Crystal & Method & Remark & Thermochemical reaction threshold ΔE(0 K) [eV] \\
\hline
the gas-phase dissociative electron attachment e⁻ + SiFBr → SiBr + F⁻ & r2SCAN-D4//ωB97X-D3(BJ) & not checked against measurements & 2.88 \\
gas-phase dissociative ionization e⁻ + AlMe2(SMe) → AlMe2⁺ + SMe + 2 e⁻ & B2GP-PLYP-D3(BJ)//ωB97X-D3(BJ) & not checked against measurements & 10.00 \\
gas-phase negative ion formation via e⁻ + ZrHF₃ → ZrHF₂ + F⁻ & PBE0-D3(BJ)//ωB97X-D3(BJ) & not checked against measurements & 3.48 \\
e + PtF₃ → F + PtF₂+ + 2e (dissociative ionization, gas phase) & PBE0-D3(BJ)//ωB97X-D3(BJ) & not checked against measurements & 13.56 \\